Calculated properties

| crystal | case | method | remark | core-level Hf 4f7/2 binding-energy shift (relative to Hf bonded to 4 N in gaseous Hf(NMe2)4) [eV] | initial-state part of the Hf 4f7/2 shift (relative to Hf bonded to 4 N in gaseous Hf(NMe2)4) [eV] | final-state (screening) part of the Hf 4f7/2 shift (relative to Hf bonded to 4 N in gaseous Hf(NMe2)4) [eV] |
|---|---|---|---|---|---|---|
| surface-hydroxylated m-HfO2(001) (7.6 OH_br/nm²) | Hf atom (in C4H13HfN2O; bonded to 2 N and O, and to 3 O of the surface) of the adsorbed product of the step O-Hf(NMe2)3* + H2O → O-Hf(NMe2)2(OH)* + HNMe2 (earlier: Hf(NMe2)4 binds at O-H and loses NMe2 as HNMe2), adsorption density 0.95 nm⁻² | r2SCAN ΔSCF on r2SCAN+rVV10 geometries | not checked against measurements; the product may have lower forms; less sure for a transition metal in a compound | 0.59 | 1.37 | -0.78 |